Calculated properties

[r2SCAN+rVV10] Y₆PtTe₃S₂ in C2/m, No. 12: modulus of rigidity = 42.0 GPa, Young's modulus (Y) = 104 GPa, transverse contraction ratio = 0.24, density ρ = 6.30 g/cm3, hydrostatic bulk modulus = 66.6 GPa, universal anisotropy factor AU = 0.75
[r²SCAN] Ba₆Ru₂ON₆ in R3̄, No. 148: bulk modulus = 58 GPa
[r²SCAN] FeCoNi₆ in P4/mmm, No. 123: modulus of rigidity = 101 GPa, Young's modulus (Y) = 263 GPa, transverse contraction ratio = 0.29, density ρ = 9.00 g/cm3, hydrostatic bulk modulus = 213 GPa, universal anisotropy factor AU = 0.69
[r²SCAN] Ca₂Pd₃Ga₄Ge in P4̄m2, No. 115: average Bader volume of Ca = 14.1 Å³, average Bader volume of Pd = 23.5 Å³, average Bader volume of Ga = 17.4 Å³, average Bader volume of Ge = 21.3 Å³